DFT results

Q: What does PBEsol+D3(BJ) give for Ga6N2P3As in P3m1, No. 156?
A: The computed gap between filled and empty levels is 0.000 eV.

Task: estimate the r²SCAN result for Au3RbSi in R3, No. 146.
Answer: computed gap between filled and empty levels 0.168 eV

Task: estimate the HSE06 result for a neutral Si vacancy (V_Si) (site 2 of 3) in SnSi9 in I-4, No. 82 (30-atom cell).
Answer: computed gap between filled and empty levels 0.000 eV

Task: estimate the HSE06 result for Zn substituting for Cu in BaCuN in P42/mmc (1 in 8).
Answer: computed gap between filled and empty levels 0.000 eV

Q: What does PBEsol give for a Cl-for-Se substitution (Cl_Se) in HgCu2SiSe2Te2 in C2, No. 5 (1 in 8)?
A: The computed gap between filled and empty levels is 0.000 eV.

Q: What does HSE06 give for a neutral O vacancy (site 1 of 4) in UCu2P2O10 in C2/m (30-atom cell)?
A: The computed gap between filled and empty levels is 1.002 eV, the net spin moment of the cell is 0.000 μB and the largest spin moment on one atom is 0.787 μB.

Task: estimate the PBEsol result for a neutral Cl vacancy (V_Cl) in AgCs2Cl in Cmcm, No. 63 (40-atom cell).
Answer: computed gap between filled and empty levels 0.000 eV

Task: estimate the rVV10 result for a Cr-for-Pt substitution (Cr_Pt) (site 2 of 2) in Pt2SnHfSe8 in P2/m, No. 10 (1 in 4) (remark: doubtful: the moment doesn't fit the electron count, so bands are partly filled on this k-mesh).
Answer: computed gap between filled and empty levels 0.000 eV